Cd₃Tb [Cmcm] by r²SCAN -> G 24.3 GPa, E 64.8 GPa, negative ratio of transverse to axial strain 0.33, density ρ 8.84 g/cc, hydrostatic bulk modulus 62.9 GPa, universal anisotropy 2.3
C₁₂H₃₂Br₂CoO₁₀ [P1̄] by r2SCAN+rVV10 -> G 6.9 GPa, E 17.9 GPa, negative ratio of transverse to axial strain 0.31, density ρ 1.82 g/cc, hydrostatic bulk modulus 14.9 GPa, universal anisotropy 0.85
As₈Hf₃Sc₅ [R3̄m] by r²SCAN -> G 70.9 GPa, E 174 GPa, negative ratio of transverse to axial strain 0.23, density ρ 7.02 g/cc, hydrostatic bulk modulus 106 GPa, universal anisotropy 0.56
O₁₂Sc₆Se [R3̄] by r²SCAN -> G 86.8 GPa, E 225 GPa, negative ratio of transverse to axial strain 0.30, density ρ 4.32 g/cc, hydrostatic bulk modulus 184 GPa, universal anisotropy 0.42
BaInPt₂Zn [I4̄m2] by r²SCAN -> G 21.6 GPa, E 59.8 GPa, negative ratio of transverse to axial strain 0.38, density ρ 10.4 g/cc, hydrostatic bulk modulus 83.1 GPa, universal anisotropy 0.38
Ge₃Rh₃Sc₂Zr [Amm2] by r²SCAN -> G 77.2 GPa, E 200 GPa, negative ratio of transverse to axial strain 0.30, density ρ 7.92 g/cc, hydrostatic bulk modulus 164 GPa, universal anisotropy 0.12
GeP7 [P21/c] by r²SCAN -> G 20.8 GPa, E 50.9 GPa, negative ratio of transverse to axial strain 0.22, density ρ 2.77 g/cc, hydrostatic bulk modulus 27.4 GPa, universal anisotropy 2.2
Ba₂HfSe₄ [I4/mmm] by r2SCAN+rVV10 -> G 27.4 GPa, E 70.5 GPa, negative ratio of transverse to axial strain 0.28, density ρ 5.93 g/cc, hydrostatic bulk modulus 54.5 GPa, universal anisotropy 0.71
CoLaMnP₂ [I4̄m2] by r²SCAN -> G 50.7 GPa, E 128 GPa, negative ratio of transverse to axial strain 0.26, density ρ 6.16 g/cc, hydrostatic bulk modulus 88.1 GPa, universal anisotropy 0.50
Rb2HgSiTe4 [I-42m] by r2SCAN+rVV10 -> G 11.0 GPa, E 28.0 GPa, negative ratio of transverse to axial strain 0.28, density ρ 5.46 g/cc, hydrostatic bulk modulus 20.6 GPa, universal anisotropy 0.49
nabimusaite (Ca₁₂FKO₂₆S₂Si₄) by r²SCAN -> G 49.3 GPa, E 126 GPa, negative ratio of transverse to axial strain 0.27, density ρ 3.08 g/cc, hydrostatic bulk modulus 91.0 GPa, universal anisotropy 0.15; vs experiment: density 2.92 g/cm³ (nabimusaite, trigonal, directly measured)
BaInMg [Pnma] by r²SCAN -> G 13.7 GPa, E 35.1 GPa, negative ratio of transverse to axial strain 0.28, density ρ 4.57 g/cc, hydrostatic bulk modulus 26.1 GPa, universal anisotropy 0.88
Ba₂InS₅Y [Cmc2₁] by r2SCAN+rVV10 -> G 25.7 GPa, E 64.7 GPa, negative ratio of transverse to axial strain 0.26, density ρ 4.45 g/cc, hydrostatic bulk modulus 42.9 GPa, universal anisotropy 0.64
Ti4CoNiAs2 [Pm] by r²SCAN -> G 80.8 GPa, E 206 GPa, negative ratio of transverse to axial strain 0.28, density ρ 6.43 g/cc, hydrostatic bulk modulus 151 GPa, universal anisotropy 0.70
Fe₂NiPd₆ [Fmmm] by r²SCAN -> G 64.4 GPa, E 173 GPa, negative ratio of transverse to axial strain 0.34, density ρ 10.7 g/cc, hydrostatic bulk modulus 181 GPa, universal anisotropy 1.0
La₄NNi₂ [C2/m] by r²SCAN -> G 18.1 GPa, E 48.6 GPa, negative ratio of transverse to axial strain 0.34, density ρ 6.94 g/cc, hydrostatic bulk modulus 50.1 GPa, universal anisotropy 0.58